Calculated properties

| crystal | system | functional | remark | C_Q(⁷¹Ga) [MHz] | quadrupolar asymmetry |
|---|---|---|---|---|---|
| a-InGaZnO4 at a low density of 5.53 g/cm³ | Ga atom (bonded to 4 O at 1.83 to 1.86 Å) (the higher in coupling of 2 such), defect-free, quenched sample 4 | r²SCAN | such values missed their lab check; a learned potential made the glass | 18.1 | 0.44 |